With r2SCANh, we obtain for CuCoO(PO<sub>4</sub>) in C2/c an E<sub>f</sub> of -1.7 eV/atom.
Calculations on Li-aegirine (LiFeSi<sub>2</sub>O<sub>6</sub>) in C2/c with PBE yield an E<sub>f</sub> of -2.3 eV/atom.